According to PBE, Si_{Al} in ScAlN2 (space group P3m1) (with 11.1% silicon) has a cell length a of 3.313 Å, a c-axis length of 5.283 Å, an average distance from the dopant site to its 4 nearest neighbors of 1.825 Å and a change in cell volume per atom of -0.230 %. According to LDA, the (0 1 0) face of Ta2NbC3 (space group Immm) (thickness t = 6.7 Å) has a WF of 3.82 eV. According to PBEsol, the (101) surface of SrFe2As2 (space group I4/mmm) (3.7 Å film) (remark: doubtful) has an EA of 4.27 eV. According to r2SCAN, the (11-20) face of CuPt-ordered Ga2PAs (thickness t = 8.0 Å) has an EA of 4.00 eV. According to PBEsol, Ga2AsSb (space group R3m) (remark: doubtful) has a D(E) averaged from about 0.4 eV below to about 0.4 eV above E_F of 0.048 states/eV per atom. According to PBEsol, Zr4Co4Bi3Sb (space group P-43m) has a ΔE_f of -0.58 eV per atom. At the r²SCAN+rVV10 level, Bi4V4O15Cl (space group P1) shows a calculated largest spacing between adjacent energy levels near the Fermi level of 1.369 eV and a calculated gap between the highest occupied and lowest unoccupied levels of 0.961 eV. At the revPBE level, the (110) surface of WGeSi (space group I4mm) (11.6 Å film) shows a D(E) averaged from about 0.2 eV below to about 0.2 eV above E_F of 0.621 states/eV per atom. At the PBE level, the (0 1 0) face of Hf2Ti2CN (space group Cmmm) (thickness t = 3.8 Å) shows a calculated VBM–CBM gap of 0.00 eV. At the PBE+D3(BJ) level, an ultrathin sheet of InTeI (space group P21/c) (thickness 1 layer) shows a cleaving energy of 0.24 J/m². According to PBE, VO (space group I4/mmm) has a maximum site-projected spin moment of 2.087 μ_B. At the r2SCAN level, Bi_{Si} (site 2 of 2) in GeSi3O8 (space group P2/m) (substituted fraction x = 1/12) shows a ΔE_sub of 9.34 eV.